Computed values

Crystal; Symmetry; Case; Functional; Remark; Isotropic ⁷³Ge hyperfine coupling a [MHz]; Axial ⁷³Ge hyperfine coupling b (A∥ = a + 2b) [MHz]
Ge; -; C_Ge–V_Ge, at the measured lattice, charge -3, spin 1/2, about Cs symmetry, nucleus: Ge with 4 Ge at 2.45 to 2.46 Å, 5.81 Å from the atom with the most spin; DD-PBE0 on HSE06 geometries; the isotropic part lacks core polarization; -1.80; -0.69
zinc-blende Si0.5Ge0.5; F-43m; Nb_Si defect, an ordered alloy, charge 0, spin 1/2, about D2d symmetry, nucleus: Ge with 3 Si at 2.39 to 2.40 Å and 1 Nb at 2.54 Å, 2.54 Å from the atom with the most spin, mean of 4 alike; r²SCAN on HSE06 geometries; the isotropic part lacks core polarization; 12.6; 0.70
argutite (GeO2); -; Pd_Ge defect, charge -1, spin 1/2, about C2h symmetry, nucleus: Ge with 6 O at 1.87 to 1.92 Å, 3.42 Å from the atom with the most spin, mean of 2 alike; HSE06 hybrid DFT; the isotropic part lacks core polarization; -1.42; -0.08